Calculated properties

Sc3InS (space group No. 221) | r²SCAN | electrons per atom (filled shells, Sc 3d) 2.0 | band centre from the Fermi level (filled shells, Sc 3d) -2.16 eV | electrons per atom (filled shells, In 5s) 1.3 | band centre from the Fermi level (filled shells, In 5s) -5.71 eV | electrons per atom (filled shells, In 5p) 2.8 | band centre from the Fermi level (filled shells, In 5p) -1.87 eV
Cu5Au2Zn2 (space group No. 5) | r²SCAN | electrons per atom (filled shells, Cu 3d) 9.8 | band centre from the Fermi level (filled shells, Cu 3d) -2.86 eV | electrons per atom (filled shells, Au 5d) 9.8 | band centre from the Fermi level (filled shells, Au 5d) -5.22 eV | electrons per atom (filled shells, Zn 3d) 10 | band centre from the Fermi level (filled shells, Zn 3d) -7.81 eV
Li2PtH2 (space group No. 71) | r²SCAN | electrons per atom (filled shells, Pt 5d) 9.2 | band centre from the Fermi level (filled shells, Pt 5d) -3.51 eV | electrons per atom (filled shells, H 1s) 1.3 | band centre from the Fermi level (filled shells, H 1s) -5.86 eV
C9H16N2O7S (space group No. 4) | r2SCAN+rVV10 | electrons per atom (filled shells, N 2p) 3.6 | band centre from the valence band top (filled shells, N 2p) -6.39 eV | electrons per atom (filled shells, S 3p) 1.4 | band centre from the valence band top (filled shells, S 3p) -6.33 eV
Sr2Ni2In (space group No. 15) | r²SCAN | electrons per atom (filled shells, Ni 3d) 9.1 | band centre from the Fermi level (filled shells, Ni 3d) -1.44 eV | electrons per atom (filled shells, In 5s) 1.6 | band centre from the Fermi level (filled shells, In 5s) -5.66 eV | electrons per atom (filled shells, In 5p) 2.9 | band centre from the Fermi level (filled shells, In 5p) -2.01 eV
C6H10N3O11P2Tb (space group No. 15) | r2SCAN+rVV10 | electrons per atom (filled shells, Tb 5d) 1.2 | band centre from the valence band top (filled shells, Tb 5d) -4.04 eV | electrons per atom (filled shells, C 2p) 2.6 | band centre from the valence band top (filled shells, C 2p) -5.25 eV | electrons per atom (filled shells, P 3p) 1.3 | band centre from the valence band top (filled shells, P 3p) -5.23 eV
Mo4InGaC2 (space group No. 187) | r²SCAN | electrons per atom (filled shells, Ga 4s) 1.1 | band centre from the Fermi level (filled shells, Ga 4s) -6.84 eV | electrons per atom (filled shells, Ga 4p) 2.1 | band centre from the Fermi level (filled shells, Ga 4p) -3.53 eV | electrons per atom (filled shells, C 2p) 3.1 | band centre from the Fermi level (filled shells, C 2p) -5.69 eV
Pb2NbO2(SeO3)2Br (space group No. 4) | r²SCAN | electrons per atom (filled shells, Pb 6s) 1.9 | band centre from the valence band top (filled shells, Pb 6s) -5.62 eV | electrons per atom (filled shells, Pb 6p) 0.9 | band centre from the valence band top (filled shells, Pb 6p) -2.85 eV | electrons per atom (filled shells, Nb 4d) 2.6 | band centre from the valence band top (filled shells, Nb 4d) -3.91 eV